Computed values

GdFeO3-type MnBiO3, absolute temperature 300 K / r2SCAN+U / κ_lat (a axis): 1.9 W m⁻¹ K⁻¹ / lattice contribution to the b-axis thermal conductivity: 2.6 W m⁻¹ K⁻¹ / lattice part of the thermal conductivity along c: 1.7 W m⁻¹ K⁻¹
YSi3N5 (space group #19) / r²SCAN / one-dimensional rms displacement of Y atoms at 0 K: 0.038 Å / one-dimensional rms displacement of Si atoms at 0 K: 0.039 Å / one-dimensional rms displacement of N atoms at 0 K: 0.053 Å
In3Hg8Li2 (space group #65) / r²SCAN / distance between the nearest lithium and mercury atoms: 2.76 Å / distance between the nearest mercury and indium atoms: 3.01 Å
ordered Mg0.25Zn0.75Se (space group #121) / r²SCAN (remark: without LO-TO splitting) / maximum zone-center phonon frequency (no LO-TO splitting): 295 cm⁻¹
SrCaO2 (space group R-3m) / r²SCAN / αe: 2.44 / electron polaron binding energy: 160 meV / electron effective mass including polaronic renormalisation: 0.92 mₑ / hole Fröhlich parameter αh: 4.05 / hole polaron binding energy: 273 meV / h⁺ polaron eff. mass: 3.9 mₑ
YSc3(BO3)4 (space group R32) / r²SCAN (remark: signs depend on the cell's orientation) / piezoelectric stress coefficient e11: 0.61 C/m² / piezoelectric stress coefficient e14: -0.32 C/m²
CdC2O2N2H6I2 (space group #2), free holes / r2SCAN+SOC / maximum S²σ/τ at 300 K: 20 ×10¹⁰ W/(m K² s) / maximum S²σ/τ at 600 K: 27 ×10¹⁰ W/(m K² s) / maximum S²σ/τ at 900 K: 30 ×10¹⁰ W/(m K² s)
InZnON (space group #26) / r2SCAN+SOC (remark: The undoped crystal's own electrons and holes change the coefficient by 10 μV/K or more up to 10¹⁸ per cm³ at 300 K, up to 10¹⁹ at 600 K and up to 10²⁰ at 900 K, and the second set's often at heavier doping and lower temperature too. Those values, of which some even have their sign reversed, hang on the gap, and on giving electrons and holes the same relaxation time. r2SCAN usually makes a gap too narrow. HSE06 gives these bands a gap of 1.10 eV) / intrinsic S at T = 300 K (DOS scattering model): -236 μV K⁻¹ / intrinsic S at T = 600 K (DOS scattering model): -108 μV K⁻¹ / intrinsic S at T = 900 K (DOS scattering model): -76 μV K⁻¹